Simulation summary

* ZnWO4 (P2/c), (001) surface, 7.5 Å film: PBE electron affinity 4.77 eV